Simulation summary

planar-constrained hexagonal h-AlN with 4.17% of the cations replaced by Sr and 4.17% by Ti, unstressed, disorder represented by a single Al44Sr2Ti2N48 quasirandom cell
functional: HSE06 on r2SCAN+rVV10 geometries
remark: not checked against measurements
valence band offset relative to the wurtzite phase (anion-aligned): 0.58 eV
conduction band minimum relative to that of the wurtzite phase, anion-aligned: -0.54 eV

GaN in the NaCl (B1) structure containing 16.7% beryllium and 16.7% hafnium on the metal sites, unstressed, disorder represented by a single Ga32Be8Hf8N48 quasirandom cell
functional: HSE06 on r2SCAN+rVV10 geometries
remark: not checked against measurements
valence band offset relative to the wurtzite phase (anion-aligned): 0.03 eV
conduction band minimum relative to that of the wurtzite phase, anion-aligned: -0.02 eV

rock salt GaN with P on 4.17% of the anion sites, no applied stress or strain, modeled with a Ga48P2N46 cell
functional: HSE06 on r2SCAN+rVV10 geometries
remark: not checked against measurements
valence band offset relative to the wurtzite phase (anion-aligned): 0.08 eV
conduction band minimum relative to that of the wurtzite phase, anion-aligned: -0.34 eV

layered hexagonal (held flat) GaN with Be on 16.7% of the cation sites and Ti on 16.7% of the cation sites, stress-free, one quasi-random Ga32Be8Ti8N48 cell
functional: HSE06 on r2SCAN+rVV10 geometries
remark: not checked against measurements
valence band offset relative to the wurtzite phase (anion-aligned): 0.80 eV
conduction band minimum relative to that of the wurtzite phase, anion-aligned: -0.15 eV

planar-constrained hexagonal h-GaN with 4.17% of the cations replaced by Be and 4.17% by Zr, unstressed, disorder represented by a single Ga44Be2Zr2N48 quasirandom cell
functional: HSE06 on r2SCAN+rVV10 geometries
remark: not checked against measurements
valence band offset relative to the wurtzite phase (anion-aligned): 0.55 eV
conduction band minimum relative to that of the wurtzite phase, anion-aligned: -0.05 eV

planar-constrained hexagonal h-Al0.75Sc0.25N with 8.33% of the cations replaced by Zn and 8.33% by Hf, unstressed, disorder represented by a single Al28Sc12Hf4Zn4N48 quasirandom cell
functional: HSE06 on r2SCAN+rVV10 geometries
remark: not checked against measurements
valence band offset relative to the wurtzite phase (anion-aligned): 0.64 eV
conduction band minimum relative to that of the wurtzite phase, anion-aligned: -0.13 eV

h-BN-like Zn0.67Mg0.33O with 16.7% Sr substitution on the cation sublattice, layers constrained to be planar, unstressed, disorder represented by a single Zn24Mg16Sr8O48 quasirandom cell
functional: HSE06 on r2SCAN+rVV10 geometries
remark: not checked against measurements
valence band offset relative to the wurtzite phase (anion-aligned): 0.27 eV
conduction band minimum relative to that of the wurtzite phase, anion-aligned: 0.09 eV

zinc-blende-type AlN alloyed with Mg and W at cation fractions of 12.5% and 4.17%, respectively, unstressed, disorder represented by a single Al40Mg6W2N48 quasirandom cell
functional: HSE06 on r2SCAN+rVV10 geometries
remark: not checked against measurements
valence band offset relative to the wurtzite phase (anion-aligned): 0.25 eV
conduction band minimum relative to that of the wurtzite phase, anion-aligned: -0.12 eV

AlN in the NaCl (B1) structure containing 12.5% strontium and 12.5% hafnium on the metal sites, unstressed, disorder represented by a single Al36Sr6Hf6N48 quasirandom cell
functional: HSE06 on r2SCAN+rVV10 geometries
remark: not checked against measurements
valence band offset relative to the wurtzite phase (anion-aligned): -0.57 eV
conduction band minimum relative to that of the wurtzite phase, anion-aligned: 0.21 eV

h-BN-like GaN with 16.7% Cr substitution on the cation sublattice, layers constrained to be planar, unstressed, disorder represented by a single Ga40Cr8N48 quasirandom cell
functional: HSE06 on r2SCAN+rVV10 geometries
remark: not checked against measurements
valence band offset relative to the wurtzite phase (anion-aligned): -0.74 eV
conduction band minimum relative to that of the wurtzite phase, anion-aligned: -0.25 eV